Within DFT-r2SCAN, Ba2AuGa4Al3 (#115) is found to have an electric field gradient (EFG) Vzz at gold nuclei of -5.52 ×10²¹ V/m² and an asymmetry parameter η of the Au EFG tensor of 0.00.
Ba8NiRh2 (#12) was studied in r2SCAN+rVV10, where its electric field gradient (EFG) Vzz at nickel nuclei equals 2.88 ×10²¹ V/m², its asymmetry parameter η of the Ni EFG tensor equals 0.10, its Ni quadrupolar coupling constant CQ (absolute value) equals 11.3 MHz, its max. NQR freq. (Ni) equals 5.64 MHz, its electric field gradient (EFG) Vzz at rhodium nuclei equals 4.56 ×10²¹ V/m² and its asymmetry parameter η of the Rh EFG tensor equals 0.69.
V12IrSn3 (#47) was studied in DFT-r2SCAN, where its electric field gradient (EFG) Vzz at iridium nuclei equals -1.17 ×10²¹ V/m², its asymmetry parameter η of the Ir EFG tensor equals 0.54, its Ir quadrupolar coupling constant CQ (absolute value) equals 23.0 MHz and its max. NQR freq. (Ir) equals 12.0 MHz.
Hf3Co2Ir (#123) was studied in DFT-r2SCAN, where its electric field gradient (EFG) Vzz at iridium nuclei equals -15.2 ×10²¹ V/m² and its asymmetry parameter η of the Ir EFG tensor equals 0.00.
Within DFT-r2SCAN, Mg8Ir2Ga (#12) is found to have an electric field gradient (EFG) Vzz at iridium nuclei of -7.12 ×10²¹ V/m², an asymmetry parameter η of the Ir EFG tensor of 0.08, an Ir quadrupolar coupling constant CQ (absolute value) of 140 MHz and a max. NQR freq. (Ir) of 70.3 MHz.
LiTlOs2O8 (#12) was studied in DFT-r2SCAN, where its electric field gradient (EFG) Vzz at osmium nuclei equals -8.34 ×10²¹ V/m², its asymmetry parameter η of the Os EFG tensor equals 0.23, its Os quadrupolar coupling constant CQ (absolute value) equals 173 MHz and its max. NQR freq. (Os) equals 87.5 MHz.
TmIrGe (#62) was studied in DFT-r2SCAN, where its electric field gradient (EFG) Vzz at iridium nuclei equals -14.0 ×10²¹ V/m², its asymmetry parameter η of the Ir EFG tensor equals 1, its Ir quadrupolar coupling constant CQ (absolute value) equals 276 MHz and its max. NQR freq. (Ir) equals 159 MHz.
Within DFT-r2SCAN, Hf3IrC (#63) is found to have an electric field gradient (EFG) Vzz at iridium nuclei of 32.5 ×10²¹ V/m², an asymmetry parameter η of the Ir EFG tensor of 0.66, an Ir quadrupolar coupling constant CQ (absolute value) of 641 MHz, a max. NQR freq. (Ir) of 343 MHz and an electric field gradient (EFG) Vzz at carbon nuclei of -0.26 ×10²¹ V/m².
Within DFT-r2SCAN, Pt2AuIn (I4/mmm) is found to have an electric field gradient (EFG) Vzz at platinum nuclei of 12.7 ×10²¹ V/m², an asymmetry parameter η of the Pt EFG tensor of 0.00, an electric field gradient (EFG) Vzz at gold nuclei of -11.8 ×10²¹ V/m², an asymmetry parameter η of the Au EFG tensor of 0.00, an Au quadrupolar coupling constant CQ (absolute value) of 156 MHz and a max. NQR freq. (Au) of 77.8 MHz.
Within r2SCAN+rVV10, C11H16Cl2HgN4 (#2) is found to have an electric field gradient (EFG) Vzz at mercury nuclei of 22.4 ×10²¹ V/m², an asymmetry parameter η of the Hg EFG tensor of 0.64, a Hg quadrupolar coupling constant CQ (absolute value) of 210 MHz and a max. NQR freq. (Hg) of 112 MHz.
Within DFT-r2SCAN, Fe2IrPd (#47) is found to have an electric field gradient (EFG) Vzz at iridium nuclei of 6.95 ×10²¹ V/m², an asymmetry parameter η of the Ir EFG tensor of 0.97, an Ir quadrupolar coupling constant CQ (absolute value) of 137 MHz and a max. NQR freq. (Ir) of 78.6 MHz.
Within DFT-r2SCAN, Ni5PdPt6 (#71) is found to have an electric field gradient (EFG) Vzz at palladium nuclei of -1.16 ×10²¹ V/m², an asymmetry parameter η of the Pd EFG tensor of 0.62, a Pd quadrupolar coupling constant CQ (absolute value) of 18.5 MHz and a max. NQR freq. (Pd) of 5.21 MHz.
HfRuPtCu (#47) was studied in DFT-r2SCAN, where its electric field gradient (EFG) Vzz at platinum nuclei equals 18.4 ×10²¹ V/m² and its asymmetry parameter η of the Pt EFG tensor equals 0.25.
Within DFT-r2SCAN, BaPt2In2 (#139) is found to have an electric field gradient (EFG) Vzz at platinum nuclei of 18.6 ×10²¹ V/m² and an asymmetry parameter η of the Pt EFG tensor of 0.00.
Within DFT-r2SCAN, SrZrPt2Ga2 (#164) is found to have an electric field gradient (EFG) Vzz at platinum nuclei of 33.3 ×10²¹ V/m² and an asymmetry parameter η of the Pt EFG tensor of 0.00.
Within DFT-r2SCAN, TaV2Ir (#131) is found to have an electric field gradient (EFG) Vzz at iridium nuclei of -8.80 ×10²¹ V/m², an asymmetry parameter η of the Ir EFG tensor of 0.30, an Ir quadrupolar coupling constant CQ (absolute value) of 174 MHz and a max. NQR freq. (Ir) of 88.1 MHz.
Pt2CuGe (#123) was studied in DFT-r2SCAN, where its electric field gradient (EFG) Vzz at platinum nuclei equals -19.1 ×10²¹ V/m² and its asymmetry parameter η of the Pt EFG tensor equals 0.50.
TlAuS2 (#127) was studied in r2SCAN+rVV10, where its electric field gradient (EFG) Vzz at thallium nuclei equals -1.02 ×10²¹ V/m², its electric field gradient (EFG) Vzz at gold nuclei equals 23.6 ×10²¹ V/m², its asymmetry parameter η of the Au EFG tensor equals 0.39, its Au quadrupolar coupling constant CQ (absolute value) equals 312 MHz and its max. NQR freq. (Au) equals 160 MHz.
Y2CuAu (#11) was studied in DFT-r2SCAN, where its electric field gradient (EFG) Vzz at gold nuclei equals 20.9 ×10²¹ V/m² and its asymmetry parameter η of the Au EFG tensor equals 0.66.
Within DFT-r2SCAN, PdAuSn2 (#164) is found to have an electric field gradient (EFG) Vzz at gold nuclei of -18.0 ×10²¹ V/m² and an asymmetry parameter η of the Au EFG tensor of 0.00.
Mn3Pd3Au2 (#65) was studied in DFT-r2SCAN, where its electric field gradient (EFG) Vzz at gold nuclei equals 12.2 ×10²¹ V/m², its asymmetry parameter η of the Au EFG tensor equals 0.92, its Au quadrupolar coupling constant CQ (absolute value) equals 161 MHz and its max. NQR freq. (Au) equals 91.3 MHz.
Hg2Sn3S8 (C2/m) was studied in r2SCAN+rVV10, where its electric field gradient (EFG) Vzz at mercury nuclei equals 48.8 ×10²¹ V/m², its asymmetry parameter η of the Hg EFG tensor equals 0.04, its Hg quadrupolar coupling constant CQ (absolute value) equals 457 MHz and its max. NQR freq. (Hg) equals 228 MHz.
Within r2SCAN+rVV10, HgIn2IBr (#12) is found to have an electric field gradient (EFG) Vzz at mercury nuclei of -5.48 ×10²¹ V/m², an asymmetry parameter η of the Hg EFG tensor of 0.41, a Hg quadrupolar coupling constant CQ (absolute value) of 51.3 MHz and a max. NQR freq. (Hg) of 26.4 MHz.
La3Mg3Ir2Au (#189) was studied in DFT-r2SCAN, where its electric field gradient (EFG) Vzz at gold nuclei equals 12.4 ×10²¹ V/m², its asymmetry parameter η of the Au EFG tensor equals 0.00, its Au quadrupolar coupling constant CQ (absolute value) equals 164 MHz and its max. NQR freq. (Au) equals 82.0 MHz.